DFT results

[PBE+D3(BJ)] W₂MoReS₈ [Pmm2]: formation energy from the elements = -0.82 eV per atom
[r2SCAN+D3(BJ)] ordered Sn₀.₅Ge₀.₅SSe [P2/m] (remark: doubtful: it includes the strain energy of another functional's geometry): formation energy from the elements = -0.36 eV per atom